crystal; symmetry; system; method; remark; result
0.5 ML O(3-fold hollow)/Mo(110)-(2×1); -; Hf atom (bonded to 4 Br, and to 2 O of the surface) of intact adsorbed HfBr4, coverage 0.89 per nm²; r²SCAN ΔSCF on r²SCAN+rVV10 geometries; "not checked against measurements; partly dissociated, with a bond stretched by over 18%; less sure for a transition metal in a compound"; "shift in Hf 4f7/2 core ionisation energy (binding energy plus adsorbate-free surface work function) relative to hafnium attached to 4 Br in HfBr4 gas -2.45 eV; initial-state Hf 4f7/2 binding energy shift (vs. Hf bound to 4 Br in gaseous HfBr4, work function of the adsorbate-free surface added) -0.06 eV; relaxation contribution to the Hf 4f7/2 chemical shift relative to Hf bonded to 4 Br in the free HfBr4 molecule, after addition of the adsorbate-free substrate's work function -2.39 eV"
wurtzite ZnO; P63mc; Re on Zn's site; DD-RSH-CAM; "spin-orbit coupling matters here, and is left out; less sure for a partly filled d or f shell; a charge may not be stable; an unsure finite-size correction; the host's gap may be too wide"; "transition level ε(5+/4+) measured from the VBM 0.01 eV; transition level ε(5+/4+) measured down from the CBM 3.93 eV"
zincblende Si0.5Ge0.5; No. 216; C_i center, an ordered alloy, charge +1, spin 1/2, about C2v symmetry, nucleus: Ge with 4 Si at 2.38 to 2.40 Å, 3.33 Å from the atom with the most spin, mean of 4 alike; HSE; sensitive to the k-mesh; "Voronoi spin population of the atom 0.037 electrons; net s-electron spin within the atom's projector augmented-wave sphere 0.004 electrons; atomic p spin population ρ_p (PAW sphere) 0.021 electrons; atomic d spin population ρ_d (PAW sphere) 0.001 electrons"
gaseous NbCl2; -; name: niobium dichloride; r²SCAN-D4//ωB97X-D3(BJ); not checked against measurements; "vertical IP 8.46 eV; ionization energy (adiabatic) 8.00 eV; electron affinity (vertical) 0.89 eV"
amorphous 2:1:2 indium-gallium-zinc oxide; -; "O atom (neighbours Ga at 1.87 Å (which has 4 O), Zn at 1.99 Å (4 O), In at 2.16 Å (6 O); 2.61 Å from the defect) at interstitial H (charge 0; as H on metal; nearest metals Zn at 1.7 Å, Zn at 2.8 Å, Ga at 2.9 Å, In at 3.2 Å and In at 3.3 Å)"; r²SCAN; "a learned potential made the glass; the structure isn't a minimum in HSE06; this form is never the stable one in HSE06"; "s-channel spin population in the atom's projector augmented-wave sphere 0.004 electrons; p-electron spin moment of the atom within its PAW sphere 0.073 electrons"
amorphous 5:1:6 indium-gallium-zinc oxide; -; "H atom (neighbours Zn at 1.67 Å (which has 3 O), Zn at 1.77 Å (4 O); nearest O at 2.50 and 2.71 Å) at interstitial H (charge -1; as H on metal; nearest metals Zn at 1.7 Å, Zn at 1.8 Å, In at 2.6 Å, In at 2.9 Å and Ga at 3.0 Å)"; LAK on r²SCAN geometries; "such values missed their lab check, which had only other elements; a learned potential made the glass; usually not the lowest form at this charge"; "²H QCC (C_Q) 0.048 MHz; quadrupole asymmetry parameter η 0.61"
Si; -; (Fe_i–Zn_Si) defect complex, charge -1, spin 3/2, about C3v symmetry, nucleus: Si with 4 Si at 2.35 to 2.39 Å and 1 Fe at 2.80 Å, 2.8 Å from the atom with the most spin, mean of 3 alike; r²SCAN on HSE06 geometries; the isotropic part lacks core polarization; "Fermi-contact hyperfine coupling a for silicon-29 -6.33 MHz; anisotropic ²⁹Si hyperfine constant b (A∥ = a + 2b) 0.94 MHz"
bare Co(0001); -; "bis(cyclopentadienyl)cobalt adsorbed on a full inhibitor layer of aniline (bound by aniline → C6H6N* + ½ H2; 2.0 per nm²), 1.47 nm² cell, gas at 10 Pa"; transition-state theory on rev-vdW-DF2//r²SCAN+rVV10; "not checked against measurements; its electronic state is in doubt; the inhibitors move aside, over an unknown barrier; with estimated vibrations"; lg θ_eq for molecular adsorption at 250 °C, with no reactions considered -4.4
product complex of the gas-phase oxygen transfer MoCl4 + N2O → MoOCl4 + N2; -; triplet; ωB97X-D3(BJ); -; "entropy relative to the separated reactants at 298 K and 1 bar -93.0 J/(mol K); Hirshfeld charge of the first reactant fragment 0.24 e; excess of spin-up over spin-down electrons on the first reactant's atoms 2.04"
gas-phase dissociative ionization e⁻ + Si(NHtBu) → Si + NHtBu⁺ (rearranged) + 2 e⁻; -; -; ωB97M-V//ωB97X-D3(BJ); not checked against measurements; thermochemical threshold at 0 K 9.12 eV
Ti; P63/mmc; slip by 1/3[1-100] on (0001), under 3% compressive strain along the plane's normal, counting the work against that constant stress; PBEsol on r²SCAN geometries; not checked against measurements; "unstable stacking energy, atoms relaxed only perpendicular to the fault plane 450 mJ/m²; generalized stacking fault energy (GSFE) at the end of the slip path, relaxed only normal to the fault plane 361 mJ/m²"
Br atom loss from gas-phase HfBr4⁻ to give HfBr3⁻; -; -; ωB97M-V//ωB97X-D3(BJ); not checked against measurements; E_diss at 0 K 4.43 eV
the gas-phase dissociation AlMe(OAc) → Al(OAc) + CH3; -; -; CCSD(T)//ωB97X-D3(BJ); not checked against measurements; BDE(0 K) 1.83 eV
Σ13 (320)[001] symmetric tilt grain boundary in L12 Al3Sc; -; -; RPBE; "not checked against measurements; a lower structure may exist"; grain-boundary energy, γ_GB 0.792 J/m²
Na_i in amorphous MgSiO3; -; charge +1, Fermi level at mid-gap, mean over cells' lowest sites; r²SCAN+rVV10 on r²SCAN geometries; "not checked against measurements; a learned potential made the glass; the glass settled further in some cells"; "E_sol vs. bulk Na -2.46 eV; solution energy relative to a free Na atom -3.59 eV"
splitting of surface-bound IrF into adsorbed iridium and fluorine atoms on Ir(111); -; -; rev-vdW-DF2; this method puts whole depositions too far uphill; reaction energy for separately adsorbed reactants and products 1.38 eV
InGaZnO4 quenched into the amorphous state at 3 K ps⁻¹; -; 24 Ga atoms, defect-free, quenched sample 2; r²SCAN; "not checked against measurements; a learned potential made the glass"; "rms deviation of per-atom initial-state Ga 1s shifts from their mean 0.20 eV; minimum initial-state Ga 1s binding energy shift relative to the mean -0.36 eV; maximum ΔE_B(Ga 1s) (initial-state, relative to the atoms' mean) 0.45 eV"
C; Fd-3m; Sc on C's site, in its lowest form at each charge; DD-r²SCAN; the spin is unsure; "transition level ε(+/0) measured from the VBM 0.97 eV; pressure derivative of the (+1/0) level position above the valence-band maximum 1 meV/GPa; pressure coefficient of the (+1/0) transition level relative to the conduction band, as depth below the CBM 5 meV/GPa"
bare (111) surface of Cu2O; -; ordered monolayer of the alcohol C8H18O (R-OH → RO* + H*, R = octyl, H* on a surface anion), 3.23 molecules per nm², 1 per cell; BEEF-vdW on rev-vdW-DF2 geometries; "not checked against measurements; a non-stoichiometric surface may be more stable; protons moved, so the layer isn't quite the equation's product; includes a rearrangement of the surface"; grafting energy per molecule from the vapour onto the ungrafted surface (favourable when negative) -1.46 eV
amorphous 4:1:1 indium-gallium-zinc oxide; -; In atom (bonded to 5 O at 2.04 to 2.30 Å), defect-free, quenched sample 2; HSE06 on r²SCAN geometries; "such values missed their lab check, which had only other elements; a learned potential made the glass"; ¹¹⁵In quadrupole coupling C_Q (eQV_zz/h) 357 MHz
hydroxylated monoclinic HfO2(-111), with 2.3 terminal OH and 2.3 bridging OH per nm²; -; "C atom (in C8H8O2Ru; bonded to 2 H and 2 C; one of 2 alike) of the adsorbed product of the step Ru(chd)(CO)3 → Ru(chd)(CO)2* + CO (chd = 1,3-cyclohexadiene), coverage 0.76 per nm²"; PBEsol ΔSCF on r²SCAN+rVV10 geometries; "its lab check passed, but had no case like this; the product may have lower forms"; C 1s core-level binding energy (CLBE, from the surface's pre-adsorption vacuum level, aligned to one measured peak) 289.75 eV
cubic Al; No. 225; isolated 1.15 nm thick (111) slab, 5 atomic layers, with 7.3 N atoms/nm² adsorbed in an ordered layer on the top face, 300 K, current along [10-1]; r²SCAN; not checked against measurements; "Sharvin conductance per unit width with E_F shifted by -0.2 eV 9.65 G₀/nm; Sharvin conductance per unit width with E_F shifted by -0.1 eV 10.9 G₀/nm; Sharvin conductance per unit width with E_F shifted by +0.1 eV 10.8 G₀/nm; Sharvin conductance per unit width with E_F shifted by +0.2 eV 10.0 G₀/nm"
ligand substitution [Mn(HO2)2(H2O)4]⁺ + HO2⁻ → [Mn(HO2)2(H2O2)(OH)(H2O)2] + H2O in aqueous solution; -; ligand, in any protonation state: peroxide; LC-ωPBE-D3(BJ)/SMD//B3LYP-D4 with no outer waters; "the same calculation in ωB97M-V/SMD missed its lab check; the method's mean absolute error on like measurements is 8.8 log units"; log K for binding at 25 °C 13.8
TiCl4 on clean AlN(10-10); -; coverage 1.08 per nm², intact; rev-vdW-DF2//r²SCAN+rVV10; "not checked against measurements; partly dissociated, with a bond stretched by over 18%"; adsorbate binding energy E_b (more negative = stronger binding) -4.33 eV
rs-Zn0.67Mg0.33O doped with 4.17 cat.% Na and compensated by V_O on 2.08% of the O sites; -; stress-free, one quasi-random Zn30Mg16Na2O47 cell; LDA; not checked against measurements; unit-cell dimension a 4.204 Å
cubic Co1 Si2; No. 225; V_Co center; PBEsol + defect scattering theory; not checked against measurements; dilute-limit defect resistivity per at.% 10.8 μΩ cm per at.%
the reaction RhI* → Rh* + I* on Al/Rh-terminated RhAl(110); -; -; r²SCAN+rVV10//rev-vdW-DF2; this method puts whole depositions too far uphill; reaction energy for separately adsorbed reactants and products 0.11 eV
gas-phase reaction GeCl3(SH) → GeCl3 + SH; -; -; a collision-limit estimate on r²SCAN-D4//PBE0-D3(BJ); not checked against measurements; "log₁₀ of the upper-bound high-pressure-limit rate coefficient in s⁻¹ at 200 °C -14.4; log₁₀ of the upper-bound high-pressure-limit rate coefficient in s⁻¹ at 300 °C -8.8; log₁₀ of the upper-bound high-pressure-limit rate coefficient in s⁻¹ at 400 °C -4.9"
gas-phase transition state leading from Al(CH3)3 + SiH(OSiH3)3 to AlH(CH3)2 + Si(CH3)(OSiH3)3; -; "singlet path; second reactant: a molecular model of a hydride; surface modeled: silica"; ωB97X-D3(BJ); -; "Si···C separation in the nascent bond 2.08 Å; Mayer's bond order for the nascent silicon-carbon bond 0.67"
gas-phase dissociative ionization e⁻ + Et2S → CH3CH2SCH2 + CH3⁺ + 2 e⁻; -; parent molecule: diethyl sulfide; PBE0-D3(BJ)//ωB97X-D3(BJ); not checked against measurements; thermochemical threshold at 0 K 13.34 eV
gaseous AlCl(NH2)2⁻; -; doublet, anion of: diamidochloroaluminium; ωB97X-D3(BJ); the ion is at best metastable; "zero point energy (ZPE) 1.391 eV; smallest harmonic wavenumber 139 cm^-1; harmonic wavenumber of the highest-frequency mode 3646 cm^-1"
quartz (SiO2); No. 154; (Cu_i–C_O) defect complex, charge +1, spin 1, about C1 symmetry, nucleus: C with 2 Si at 1.79 Å and 1 Cu at 1.90 Å, part of the defect and with the most spin; HSE; the ground state is unsure; "principal ¹³C hyperfine coupling constant of smallest magnitude 10.2 MHz; intermediate-magnitude principal value of the ¹³C hyperfine tensor 62.1 MHz; largest-magnitude principal value of the ¹³C hyperfine tensor 114 MHz; core-polarization contribution to the ¹³C isotropic hyperfine coupling constant -57.8 MHz"